First-principles data

AgCoF₄ in Cmmm by r2SCAN+rVV10 (remark: not the ground state) → net magnetization 0.67 Bohr magnetons per atom
VCo₂NiSi₅ (100) surface in Imm2, 3.7-Å-thick slab by DFT-r2SCAN → γ_surf 1.90 J/m²
Pd₇In (100) surface in I4/mmm, 3.9-Å-thick slab by vdW-DF-cx → density of states N(E) averaged over approximately EF ± 0.2 eV 1.620 states/eV per atom
inverse trirutile Cr₂TeO₆ (001) surface, 13.7-Å-thick slab by HSE03 (remark: doubtful: the cell's symmetry or starting geometry may have kept it from a lower structure) → calculated energy gap 2.39 eV
AgNCO in R3̄, O-site S, sublattice concentration 1/6 by BEEF-vdW → calculated largest eigenvalue gap in the neighborhood of the Fermi level 2.198 eV, calculated energy of the lowest unoccupied state relative to the highest occupied state 2.198 eV
ZrSn₂S₂Se₄ in C2/m, two-dimensional (2D) nanosheet, 2-layer-thick film by SevenNet-l3i5+D3(BJ) (machine-learned potential) → energy of cleavage 0.36 J/m²
Cs₄RuO₄ in I4/m by PBEsol+SOC (remark: not the ground state) → largest local spin magnetic moment μ_spin 1.262 Bohr magnetons, maximum magnitude of the site-projected orbital moment 0.006 Bohr magnetons
CsHO (110) surface in Pnma, 9.2-Å-thick slab by HISS (remark: doubtful: it includes the strain energy of another functional's geometry) → γ_surf 0.12 J/m²
Ca₂VO₃ in C2/m by DFT-PBEsol → largest local spin magnetic moment μ_spin 2.072 Bohr magnetons
Ni₅Al₂Ge in C2/m, Al-site Si, sublattice concentration 1/8 by PET-OMat-S (machine-learned potential) → substitutional energy 0.14 eV
PdAgF4, (100) film, about 11 Å thick ({110} on the underlying tetragonal axes) by DFT-r2SCAN (remark: doubtful) → work function Φ 6.49 eV
B6P2AsSb3 in P3m1, neutral Sb vacancy (site 1 of 3), 48-atom cell by optB86b-vdW → total magnetization of the cell 0.971 Bohr magnetons, largest local spin magnetic moment μ_spin 0.247 Bohr magnetons